Computed values

We ran a mean-field microkinetic model on r²SCAN+rVV10//rev-vdW-DF2 (worse than guessing on published processes) on thermal ALD of MoSi2 on Si-terminated tetragonal MoSi2(112) from MoF5, then SiHCl3, then H2 (doses: 10 Pa for 2 s then 100 Pa for 10 s then 100 Pa for 10 s, with 5 s purges) (remark: this model missed its lab check; growth from the precursor alone may be false; saturation is unsure, as dense layers rebuild the surface; unlimited, CVD-like growth from an endless supply of gas, off the film's composition; the outcome rests on a by-product's vapour pressure, which is very unsure) and found that its net Mo growth per cycle at 200 °C is 11 atoms/nm² and its net Si growth per cycle at 200 °C is 0.00 atoms/nm².